DFT results

Within mBEEF, As2Ga3InP2 [R3m] is found to have a calculated band gap of 0.7 eV. Within GGA-PBEsol, Al2GaIn2N5 [I-4m2] is found to have an E_f of -0.6 eV/atom. Within PET-OMAD-S+D3(BJ) (machine-learned potential), CuGaBr4 [I-4] is found to have an atomic volume of 26 Å³/atom. Within r²SCAN, Al2BaPo4 [I422] is found to have an electron effective mass of 0.28 m_0.